First-principles data

Calculations on the point defect Au_{Ge} in alpha-germanium(II) selenide with HSE06 yield a nearest-neighbour Au–Se distance, charge state 0 of 2.43 angstrom, an off-center displacement of Au (charge state 0) of 0.88 angstrom, a nearest-neighbour Au–Se distance, charge state -1 of 2.46 angstrom, an off-center displacement of Au (charge state -1) of 0.95 angstrom, a nearest-neighbour Au–Ge distance, charge state -3 of 2.51 angstrom and an off-center displacement of Au (charge state -3) of 0.82 angstrom.